Calculated properties

We ran r2SCAN meta-GGA on Ca4Ga5As (Amm2) and found that its ΔE_f is -0.68 eV per atom.
We ran r2SCAN meta-GGA on Ta4TiGa4Sr7O24 (R3) and found that its ΔE_f is -3.01 eV per atom.